When gaseous HfOCl (name: chlorooxohafnium) is calculated with ωB97M-V//ωB97X-D3(BJ), the Hf 6s share of the extra electron's orbital in the relaxed anion is 68 %, the Hf 5d share of the extra electron's orbital in the relaxed anion is 17 %, the share of the extra electron's orbital in the relaxed anion that lies outside the free atoms' occupied shells is 10 % and the root-mean-square radius of the extra electron's orbital in the relaxed anion is 2.1 Å.

We ran ωB97M-V//ωB97X-D3(BJ) on gaseous Hf(O)H (name: hydridooxohafnium) and found that its Hf 6s share of the extra electron's orbital in the relaxed anion is 54 %, its Hf 5d share of the extra electron's orbital in the relaxed anion is 21 %, its H 1s share of the extra electron's orbital in the relaxed anion is 8 %, its share of the extra electron's orbital in the relaxed anion that lies outside the free atoms' occupied shells is 15 % and its root-mean-square radius of the extra electron's orbital in the relaxed anion is 2.2 Å.

We ran ωB97M-V//ωB97X-D3(BJ) on gaseous HfO(OH) (name: hydroxooxohafnium) and found that its Hf 6s share of the extra electron's orbital in the relaxed anion is 70 %, its Hf 5d share of the extra electron's orbital in the relaxed anion is 14 %, its share of the extra electron's orbital in the relaxed anion that lies outside the free atoms' occupied shells is 12 % and its root-mean-square radius of the extra electron's orbital in the relaxed anion is 2.2 Å.